Within PBEsol on rescaled r2SCAN geometries, the W-O pair (W on Al's site and interstitial O) in Al (space group Fm-3m) (108-site supercell, 5.23 Å apart, sharing no host neighbours, O beside 4 Al) (remark: not checked against measurements; may not be converged with the k-mesh) is found to have an E_b (positive if bound) of 0.044 eV.

Ru50Ti50 (amorphous) (melt-and-quench structure, atoms held fixed) was studied in LDA + Kubo-Greenwood on PBEsol geometries (remark: the same calculation in r2SCAN missed its lab check on glasses; a learned potential made the glass), where its ρ_0 equals 155 μΩ cm.